First-principles data

At the r2SCAN level, Ir₂MnW (P4/mmm) shows a charge-current spin polarization Pj (majority spin positive) of 0.00 %, a smallest principal value of the plasma frequency tensor of 4.80 eV, a maximum plasma frequency over all directions of 5.66 eV, a ρ × λ of 9.6 10⁻¹⁶ Ω m², a minimum ρλ over the transport axes of 9.0 10⁻¹⁶ Ω m² and a resistivity–mean free path product along the least favorable axis of 11.0 10⁻¹⁶ Ω m².
At the r²SCAN+D4 level, NbTi₂Cl₃ (C2/m) shows a volume of 19.6 A^3/atom.
According to r2SCAN, Ta₄Mg₅O₁₅ (P1) has a theoretical density of 6.64 g cm⁻³, an E_compound − E_competing phases of 81 meV/atom and an E_coh per atom of 6.49 eV per atom.
According to r²SCAN+rVV10, BiPtCa (F4̄3m) has a shear modulus of 29 GPa and a modulus of elasticity of 78 GPa.
According to HSE06, Zn₆SiCl₁₆ (I4̄3m) has a calculated direct gap Eg^dir of 5.93 eV.
According to r²SCAN+rVV10, W₆In₄N₉ (P6̄2m) has an enthalpy of formation of -0.39 eV per atom.
At the r2SCAN level, V₃Gd₄O₄Se₅ (R3̄m) shows a net spin moment of 0.00 μB/atom.
According to r2SCAN, orthorhombic perovskite TcSrO₃ (Pnma) has an incompressibility of 187 GPa.